DFT results

clean Si(001)-2×1, neutral P atom on Si's site, 2.36 nm² cell / r²SCAN+rVV10 (remark: this method missed its lab check) / segregation energy from the ninth atomic layer to the top atomic layer (negative if favourable): -1.13 eV / segregation energy from the ninth atomic layer to the second atomic layer (negative if favourable): -0.35 eV / segregation energy from the ninth atomic layer to the third atomic layer (between the dimer rows) (negative if favourable): 0.01 eV / segregation energy from the ninth atomic layer to the third atomic layer (under a dimer row) (negative if favourable): -0.49 eV / segregation energy from the ninth atomic layer to the fourth atomic layer (between the dimer rows) (negative if favourable): -0.05 eV / segregation energy from the ninth atomic layer to the fourth atomic layer (under a dimer row) (negative if favourable): -0.52 eV